Calculated properties

With SG4, we obtain for trigonal ordered K0.5Li2.5Bi (P3m1, no. 156) a compression modulus of 18 GPa.

Calculations on tetragonal Al2CaZn2 (P4/nmm, no. 129) with PET-OMat-S (machine-learned potential) yield a compression modulus of 57 GPa.